First-principles data

LDA (VASP, on a learned potential's structure, mesh ang: 45) predicts that a Σ17(410) copper grain boundary has a boundary energy of 1.082 J/m².

r2SCAN (our DFT code, on a learned potential's structure, mesh ang: 45) gives a (11-21)-plane grain boundary in elemental Ru a boundary energy of 1.02 J/m².

HSE06 (our DFT code, on a learned potential's structure, coarse mesh) predicts that the molybdenum sigma-11 (332) grain boundary has a boundary energy of 2.144 J/m².